| crystal | space group | system | method | result |
|---|---|---|---|---|
| tetragonal Li2PdSi | P4_2/mmc | - | r2SCAN | phonon-limited resistivity at 300 K along the best direction in r2SCAN, with any correction for spin-orbit coupling 11.87 μΩ cm |
| tetragonal ZnAl4 | I4/m | spin-orbit: if heavy | r2SCAN | phonon-limited resistivity at 300 K along the best direction in r2SCAN, with any correction for spin-orbit coupling 2.80 μΩ cm; ratio of the highest to the lowest resistivity by direction in r2SCAN, with any correction for spin-orbit coupling 1.14; phonon-limited resistivity at 77 K by Ziman's formula in r2SCAN, with any correction for spin-orbit coupling 0.37 μΩ cm; rise of the phonon-limited resistivity with temperature at 300 K in r2SCAN, with any correction for spin-orbit coupling 0.385 % per K; Drude lifetime of the electrons at 300 K in r2SCAN, with any correction for spin-orbit coupling 11.7 fs; plasma energy in r2SCAN, with any correction for spin-orbit coupling 11.68 eV |
| hexagonal ScBeSi | P-6m2 | spin-orbit: if heavy | r2SCAN | phonon-limited resistivity at 300 K along the best direction in r2SCAN, with any correction for spin-orbit coupling 11.81 μΩ cm; ratio of the highest to the lowest resistivity by direction in r2SCAN, with any correction for spin-orbit coupling 1.45; phonon-limited resistivity at 77 K by Ziman's formula in r2SCAN, with any correction for spin-orbit coupling 0.82 μΩ cm; rise of the phonon-limited resistivity with temperature at 300 K in r2SCAN, with any correction for spin-orbit coupling 0.431 % per K; Drude lifetime of the electrons at 300 K in r2SCAN, with any correction for spin-orbit coupling 15.9 fs; plasma energy in r2SCAN, with any correction for spin-orbit coupling 4.84 eV |
| hexagonal YCuSi | P6_3/mmc | spin-orbit: if heavy | r2SCAN | phonon-limited resistivity at 300 K along the best direction in r2SCAN, with any correction for spin-orbit coupling 37.00 μΩ cm; ratio of the highest to the lowest resistivity by direction in r2SCAN, with any correction for spin-orbit coupling 2.47; phonon-limited resistivity at 77 K by Ziman's formula in r2SCAN, with any correction for spin-orbit coupling 6.23 μΩ cm; rise of the phonon-limited resistivity with temperature at 300 K in r2SCAN, with any correction for spin-orbit coupling 0.375 % per K; Drude lifetime of the electrons at 300 K in r2SCAN, with any correction for spin-orbit coupling 13.1 fs; plasma energy in r2SCAN, with any correction for spin-orbit coupling 2.84 eV |
| rhombohedral ScTiN2 | R-3m | spin-orbit: if heavy | r2SCAN | phonon-limited resistivity at 300 K along the best direction in r2SCAN, with any correction for spin-orbit coupling 14.39 μΩ cm; ratio of the highest to the lowest resistivity by direction in r2SCAN, with any correction for spin-orbit coupling 1.06; phonon-limited resistivity at 77 K by Ziman's formula in r2SCAN, with any correction for spin-orbit coupling 0.72 μΩ cm; rise of the phonon-limited resistivity with temperature at 300 K 0.490 % per K; Drude lifetime of the electrons at 300 K in r2SCAN, with any correction for spin-orbit coupling 9.9 fs; plasma energy in r2SCAN, with any correction for spin-orbit coupling 5.74 eV |
| cubic Ca3GaN | Pm-3m | spin-orbit: if heavy | r2SCAN | phonon-limited resistivity at 300 K along the best direction in r2SCAN, with any correction for spin-orbit coupling 37.01 μΩ cm; ratio of the highest to the lowest resistivity by direction in r2SCAN, with any correction for spin-orbit coupling 1.00; phonon-limited resistivity at 77 K by Ziman's formula in r2SCAN, with any correction for spin-orbit coupling 6.90 μΩ cm; rise of the phonon-limited resistivity with temperature at 300 K in r2SCAN, with any correction for spin-orbit coupling 0.356 % per K; Drude lifetime of the electrons at 300 K in r2SCAN, with any correction for spin-orbit coupling 9.9 fs; plasma energy in r2SCAN, with any correction for spin-orbit coupling 3.65 eV |
| C54 TiGe2 | - | - | r2SCAN | phonon-limited resistivity at 300 K along the best direction in r2SCAN, with any correction for spin-orbit coupling 13.12 μΩ cm |
| orthorhombic LiAg2O3 | Pmmn | spin-orbit: if heavy | r2SCAN | phonon-limited resistivity at 300 K along the best direction in r2SCAN, with any correction for spin-orbit coupling 11.73 μΩ cm; ratio of the highest to the lowest resistivity by direction in r2SCAN, with any correction for spin-orbit coupling 24.94; phonon-limited resistivity at 77 K by Ziman's formula in r2SCAN, with any correction for spin-orbit coupling 3.82 μΩ cm; rise of the phonon-limited resistivity with temperature at 300 K in r2SCAN, with any correction for spin-orbit coupling 0.412 % per K; Drude lifetime of the electrons at 300 K in r2SCAN, with any correction for spin-orbit coupling 10.4 fs; plasma energy in r2SCAN, with any correction for spin-orbit coupling 3.80 eV |
| LiTi3C2O2 | R-3m | spin-orbit: if heavy | r2SCAN | phonon-limited resistivity at 300 K along the best direction in r2SCAN, with any correction for spin-orbit coupling 11.17 μΩ cm; ratio of the highest to the lowest resistivity by direction in r2SCAN, with any correction for spin-orbit coupling 73.14; phonon-limited resistivity at 77 K by Ziman's formula in r2SCAN, with any correction for spin-orbit coupling 0.66 μΩ cm; rise of the phonon-limited resistivity with temperature at 300 K 0.514 % per K; Drude lifetime of the electrons at 300 K in r2SCAN, with any correction for spin-orbit coupling 19.2 fs; plasma energy in r2SCAN, with any correction for spin-orbit coupling 3.91 eV |
| tetragonal Sc2AsSe | P4/mmm | spin-orbit: if heavy | r2SCAN | phonon-limited resistivity at 300 K along the best direction in r2SCAN, with any correction for spin-orbit coupling 18.74 μΩ cm; ratio of the highest to the lowest resistivity by direction in r2SCAN, with any correction for spin-orbit coupling 1.13; phonon-limited resistivity at 77 K by Ziman's formula in r2SCAN, with any correction for spin-orbit coupling 2.51 μΩ cm; rise of the phonon-limited resistivity with temperature at 300 K in r2SCAN, with any correction for spin-orbit coupling 0.373 % per K; Drude lifetime of the electrons at 300 K in r2SCAN, with any correction for spin-orbit coupling 11.1 fs; plasma energy in r2SCAN, with any correction for spin-orbit coupling 4.67 eV |
| rhombohedral CaNiAl4As2 | R-3m | spin-orbit: if heavy | r2SCAN | phonon-limited resistivity at 300 K along the best direction in r2SCAN, with any correction for spin-orbit coupling 20.46 μΩ cm; ratio of the highest to the lowest resistivity by direction in r2SCAN, with any correction for spin-orbit coupling 58.89; phonon-limited resistivity at 77 K by Ziman's formula in r2SCAN, with any correction for spin-orbit coupling 3.38 μΩ cm; rise of the phonon-limited resistivity with temperature at 300 K in r2SCAN, with any correction for spin-orbit coupling 0.399 % per K; Drude lifetime of the electrons at 300 K in r2SCAN, with any correction for spin-orbit coupling 21.6 fs; plasma energy in r2SCAN, with any correction for spin-orbit coupling 2.73 eV |
| tetragonal ScTiRu2 | P4/mmm | spin-orbit: if heavy | r2SCAN | phonon-limited resistivity at 300 K along the best direction in r2SCAN, with any correction for spin-orbit coupling 4.74 μΩ cm; ratio of the highest to the lowest resistivity by direction in r2SCAN, with any correction for spin-orbit coupling 1.11; phonon-limited resistivity at 77 K by Ziman's formula in r2SCAN, with any correction for spin-orbit coupling 0.62 μΩ cm; rise of the phonon-limited resistivity with temperature at 300 K in r2SCAN, with any correction for spin-orbit coupling 0.378 % per K; Drude lifetime of the electrons at 300 K in r2SCAN, with any correction for spin-orbit coupling 27.8 fs; plasma energy in r2SCAN, with any correction for spin-orbit coupling 6.00 eV |
| Zr2B2C | P63/mmc | spin-orbit: if heavy | r2SCAN | phonon-limited resistivity at 300 K along the best direction in r2SCAN, with any correction for spin-orbit coupling 7.73 μΩ cm; ratio of the highest to the lowest resistivity by direction in r2SCAN, with any correction for spin-orbit coupling 1.43; phonon-limited resistivity at 77 K by Ziman's formula in r2SCAN, with any correction for spin-orbit coupling 0.48 μΩ cm; rise of the phonon-limited resistivity with temperature at 300 K 0.517 % per K; Drude lifetime of the electrons at 300 K in r2SCAN, with any correction for spin-orbit coupling 36.9 fs; plasma energy in r2SCAN, with any correction for spin-orbit coupling 3.70 eV |
| Sc3SiB5 | R32 | spin-orbit: if heavy | r2SCAN | phonon-limited resistivity at 300 K along the best direction in r2SCAN, with any correction for spin-orbit coupling 8.26 μΩ cm; ratio of the highest to the lowest resistivity by direction in r2SCAN, with any correction for spin-orbit coupling 1.23; phonon-limited resistivity at 77 K by Ziman's formula 0.30 μΩ cm; rise of the phonon-limited resistivity with temperature at 300 K in r2SCAN, with any correction for spin-orbit coupling 0.514 % per K; Drude lifetime of the electrons at 300 K in r2SCAN, with any correction for spin-orbit coupling 18.8 fs; plasma energy in r2SCAN, with any correction for spin-orbit coupling 5.44 eV |
| ScAl3 | R-3m | - | r2SCAN | phonon-limited resistivity at 300 K along the best direction in r2SCAN, with any correction for spin-orbit coupling 16.50 μΩ cm |
| trigonal Zr2CH2 | P-3m1 | spin-orbit: if heavy | r2SCAN | phonon-limited resistivity at 300 K along the best direction in r2SCAN, with any correction for spin-orbit coupling 7.92 μΩ cm; ratio of the highest to the lowest resistivity by direction in r2SCAN, with any correction for spin-orbit coupling 1.04; phonon-limited resistivity at 77 K by Ziman's formula in r2SCAN, with any correction for spin-orbit coupling 0.60 μΩ cm; rise of the phonon-limited resistivity with temperature at 300 K in r2SCAN, with any correction for spin-orbit coupling 0.478 % per K; Drude lifetime of the electrons at 300 K in r2SCAN, with any correction for spin-orbit coupling 32.4 fs; plasma energy in r2SCAN, with any correction for spin-orbit coupling 4.34 eV |